## NbW2Mo5 in I4/mmm
DFT (PBEsol) results
D(E) averaged from about 0.4 eV below to about 0.4 eV above EF: 0.505 states/eV per atom

## MgAg2Al2 in P-1, #2
DFT (r2SCAN) results
D(E) averaged from about 0.4 eV below to about 0.4 eV above EF: 0.263 states/eV per atom